Simulation summary

Task: estimate the PBEsol result for 2H-carborundum (at a pressure of 10 GPa).
Answer: calculated bandgap 2.05 eV
In the lab, SiC (2H, P63mc) at ambient pressure shows a band gap of 3.33 eV (indirect).